Crystal & Space group & Method & Result \\
\hline
orthorhombic La3Mg4Pt4 & Immm, orthorhombic & r²SCAN & average QTAIM atomic volume of La 22.4 Å3; average QTAIM atomic volume of Mg 7.1 Å3; average QTAIM atomic volume of Pt 38.0 Å3 \\
orthorhombic Ca2InAlS5 & Cmc2_1, orthorhombic & r²SCAN & ratio of bulk to shear moduli (K/G) 2.02; longitudinal acoustic velocity 4.97 km s⁻¹; vt 2.71 km s⁻¹; mean sound velocity vm 3.03 km s⁻¹; Debye temperature (ΘD) 324 K; κL,min 0.75 W/(m·K) \\